Y<sub>4</sub>Ir<sub>7</sub>Ge<sub>6</sub> [Im-3m, #229] was studied in PBEsol (remark: without LO-TO splitting), where its highest zone-center phonon equals 250 cm-1.